Computed values

crystal; symmetry; system; method; result; lab value
B2 CoFe; -; -3% (111) biaxial strain; LAK; "electronic density of states near the Fermi level (within about 0.2 eV) 0.318 states/eV per atom; average Fermi velocity 6.769 10⁵ m/s; degree of spin polarisation around E_F -25.42 %; highest spin moment of any atom 3.044 μB"; unstrained CoFe (Pm-3m): ordered moment = 2.9 μB (for Fe, ordered alloy, neutron diffraction and magnetometer)
Au4CuSi; Cmmm, no. 65; -; rev-vdW-DF2; electronic density of states near the Fermi level (within about 0.2 eV) 0.311 states/eV per atom; -
Ru3Ga; I4/mmm; on the lattice of Mn3Ga; PBEsol+SOC; electronic density of states near the Fermi level (within about 0.2 eV) 1.368 states/eV per atom; -
Nb3Se2Te4; P3m1; at 1 GPa; rVV10; electronic density of states near the Fermi level (within about 0.2 eV) 1.073 states/eV per atom; -
HfTaZrSi6; P2, no. 3; fixed HfTaVSi6 cell; r2SCAN+D3(BJ); electronic density of states near the Fermi level (within about 0.2 eV) 0.231 states/eV per atom; -
Ti4C3N; Pm-3m; -; r²SCAN; electronic density of states near the Fermi level (within about 0.2 eV) 0.208 states/eV per atom; -
WTa2; P-1; -; r²SCAN; electronic density of states near the Fermi level (within about 0.2 eV) 0.916 states/eV per atom; -
silver indium selenide; R-3m, no. 166; -1.5% [1-100] uniaxial strain; GGA-PBEsol; "electronic density of states near the Fermi level (within about 0.2 eV) 0.375 states/eV per atom; average Fermi velocity 4.670 10⁵ m/s; strain energy E_s 1.046 meV per atom; uniaxial stress (tension positive) -1.055 GPa"; -
MgHfZnGa; Pmmm; +0.75% biaxial strain in the (010) plane; DFT-LDA; "electronic density of states near the Fermi level (within about 0.2 eV) 0.346 states/eV per atom; average Fermi velocity 6.160 10⁵ m/s"; -
Ti2N; R-3m; on the lattice of Hf2N; BLYP; "electronic density of states near the Fermi level (within about 0.2 eV) 1.068 states/eV per atom; average Fermi velocity 2.364 10⁵ m/s"; -
Ti2CN; Pnnm, no. 58; -; HSE; electronic density of states near the Fermi level (within about 0.2 eV) 0.249 states/eV per atom; -
WPd2; Immm, no. 71; -; r2SCAN-L; "electronic density of states near the Fermi level (within about 0.2 eV) 0.583 states/eV per atom; average Fermi velocity 4.902 10⁵ m/s"; -